DFT results

Crystal  Space group  Functional  Remark  ΔHf [eV/atom]
Ir3B2  Imma  vdW-DF3-opt1  doubtful: it includes the strain energy of another functional's geometry  -0.19
HfVSe3Te  No. 156  HSE06 hybrid DFT  doubtful: it includes the strain energy of another functional's geometry  -1.11